Calculated properties

| Compound | System | Functional | Remark | Cl 2p3/2 binding energy (referenced to the vacuum level of the adsorbate-free surface, calibrated to one measured line) [eV] |
|---|---|---|---|---|
| hydroxylated (-111) facet of m-HfO2 bearing 2.3 terminal and 2.3 bridging OH groups plus 2.3 adsorbed H2O per nm² | Cl atom (bonded to Hf; one of 2 alike) of intact adsorbed HfCl4, coverage 0.76 per nm² | PBEsol ΔSCF on r²SCAN+rVV10 geometries | its lab check passed, but had no case like this; a bond of the surface opens | 203.23 |
| amorphous Si3N4 terminated with 4.3 F and 4.3 NH per nm² | Cl atom (bonded to Al; accepting an H bond from N) of intact adsorbed AlMe2Cl, coverage 0.86 per nm² | r²SCAN ΔSCF on r²SCAN+rVV10 geometries | its lab check passed, but had no case like this; one small patch, and a learned potential made the glass; the surface is metastable, as it has a lower form | 203.29 |